Simulation summary

Within PBEsol, Co₂GeSi (P2₁, monoclinic) is found to have a mean distance between the cobalt site and the 13 closest atoms of 2.562 Å.